Computed values

GGA-PBEsol predicts that rhombohedral HfCoSi (space group R-3m, rhombohedral) has a bulk modulus of 158 GPa.
rev-vdW-DF2 predicts that CuCo2Al3 (space group I4/mmm) has a theoretical band gap of 0.00 eV.
HSE predicts that GeAs2Te4 (space group R-3m) (+0.5% biaxial strain in the (0001) plane) has a theoretical smallest direct gap of 0.495 eV.
r2SCAN+rVV10 gives Ga2CuGeO5 (space group P3m1) a volume of 10.7 Å³/atom.
r²SCAN predicts that hexagonal ZrFe6Ge4Si2 (space group P6/mmm, hexagonal) has a theoretical band gap of 0.00 eV.
rSCAN predicts that rhombohedral NiSbSn (space group R-3m, rhombohedral) (-1% biaxial strain in the (0001) plane) has a density of states within about 0.2 eV of the Fermi level of 0.498 states/eV per atom.
r²SCAN predicts that cubic barium bismuthate (BaBiO3) (space group Pm-3m, cubic) (at 2 GPa) has a bulk modulus of 131 GPa. In experiments on BaBiO3 (C2/m), the bulk modulus is 157 GPa (high-pressure X-ray diffraction).
PET-MAD-S 1.6 (machine-learned potential) predicts that LiAg2BiSe4 (space group I-4) has a shear modulus (Hill average) of 6.66 GPa, a Young's modulus (Hill average) of 18.79 GPa, an elastic constant C11 of 40.69 GPa, an elastic constant C12 of 37.33 GPa, an elastic constant C13 of 31.37 GPa and an elastic constant C33 of 39.15 GPa.
GGA-PBEsol predicts that Ru2Co3Ni (space group Pm) (at 1.5 GPa) has a net moment of 0.71 μB/atom.
mBEEF gives orthorhombic SrSnS2 (space group Pmc21, orthorhombic) a theoretical band gap of 0.61 eV.
GGA-PBEsol gives tetragonal Ba2FeF6 (space group I4/mmm, tetragonal) a volume of 15.1 Å³/atom.
GGA-PBEsol gives monoclinic MgZn2 (space group C2/c, monoclinic) (+0.5% biaxial strain in the (001) plane) a density of states within about 0.2 eV of the Fermi level of 0.255 states/eV per atom and an energy relative to the unstrained cell of -0.114 meV/atom.